Simulation summary

| Formula | Space group | System | Functional | Average DOS within approximately ±0.4 eV of the Fermi level [states/eV per atom] |
|---|---|---|---|---|
| Ag-Cu-Au-Sn compound Ag2Cu4Au3Sn3 | P3m1 | - | BLYP | 0.240 |
| SnPbCd6Se6Te2 | Pm | on the lattice of SnPbGe6Se6Te2 | r²SCAN | 0.115 |